Computed values

formula	space group	system	experimental value	method	remark	result
BeZn$_{2}$Te$_{3}$	Imm2	(1 0 0) facet, 6.3 Å film	-	MS0	-	ionization potential 5.47 eV
Cd$_{2}$Zn$_{3}$Se$_{5}$	Cm	Cu-for-Zn substitution (site 1 of 2), 1 in 9	-	r²SCAN	-	length of lattice vector a 7.137 angstrom; b lattice parameter 20.78 angstrom; lattice parameter c 4.102 angstrom; mean dopant–neighbour distance over the 4 closest atoms 2.427 angstrom; relative change in volume per atom -0.768 %
Hf$_{2}$CuGa	Fm$\bar{3}$m	-	-	HSE06	-	calculated electronic band gap 0.00 eV
cubic copper nitride	-	Co-for-Cu substitution, 1 in 24	undoped Cu3N (Pm-3m): band gap = 1.75 eV	HISS	-	calculated maximum gap around the Fermi energy 1.055 eV; calculated energy separation between the highest filled and lowest empty states 1.055 eV; net μ$_{spin}$ per cell 2 Bohr magnetons; maximum spin magnetic moment on a single atom 1.865 Bohr magnetons
Y$_{6}$SiS$_{5}$	C2/m	Se-for-S substitution (site 2 of 3), 20% Se	-	rev-vdW-DF2	-	average DOS within approximately ±0.4 eV of the Fermi level 0.379 states/eV per atom
CsRbLa$_{2}$O$_{4}$	P$\bar{6}$m2	(11$\bar{2}$0) facet, 5.6 Å film	-	LDA	-	ionization potential 2.55 eV
K5CoPoO2	P4/mmm	Bi substituting for Po, 1 in 4	-	r2SCAN+rVV10	-	calculated maximum gap around the Fermi energy 0.773 eV; calculated energy separation between the highest filled and lowest empty states 0.000 eV
Ga$_{2}$NAs	Pmc2$_{1}$	neutral missing Ga atom (site 1 of 2), 32-atom cell, from the pure elements	-	PBEsol	-	defect formation energy 2.31 eV
CdZnO$_{2}$	Cmc2$_{1}$	(1 1 0) facet, 9.1 Å film	-	HSE06	doubtful: the cells may differ in a second way, such as a distortion that only some of them made, so their differences needn't come from the stated change	calculated E$_{g}$^dir 1.813 eV
antiperovskite Sr$_{3}$SnO	Pm$\bar{3}$m	-	-	PBEsol	-	average volume per atom 26.6 Å³/atom
ScHfPd$_{6}$	P4/mmm	Co-for-Pd substitution (next to 8 Pd and 4 Sc), 1 in 24	-	r²SCAN	doubtful	substitutional energy 1.33 eV
CaMnF$_{6}$	C2/m	(0 1 0) facet, 5.7 Å film	-	HSE06	-	net magnetization 0.38 μB/atom